Ni2Al3 (P-3m1), Mn on the Ni site; optB86b-vdW on r2SCAN geometries (remark: not checked against measurements); defect formation energy of dissolved Mn, chemical potentials fixed by bulk Mn and bulk Ni: 1.82 eV